Lu3O4Br (P4/mmm), on the lattice of La3O4Br by HSE06 hybrid DFT → calculated energy gap 3.25 eV
trigonal LiSe2Zr (#164), -1.5% uniaxial strain parallel to [0001] by r2SCAN meta-GGA → calculated energy gap 0.00 eV